Simulation summary

compound, system, theory, remark, result
bare Mo(110), "reaction HfCl4 → HfCl3* + Cl* (dissociative adsorption), 1.12 nm² cell", r2SCAN+rVV10, this method missed its lab check on barriers, "surface reaction barrier from the adsorbed reactant, E_act 0.04 eV; apparent barrier referenced to separated reactants -3.18 eV; reverse reaction barrier 0.00 eV"
gas-phase electron-impact dissociative ionization Co(SiH3)(CO)3 + e⁻ → Co(SiH3)(CO)2⁺ (rearranged) + CO + 2e⁻, -, r2SCAN-D4//ωB97X-D3(BJ), not checked against measurements; the double hybrid and the other functionals disagree, thermodynamic threshold energy at 0 K 9.38 eV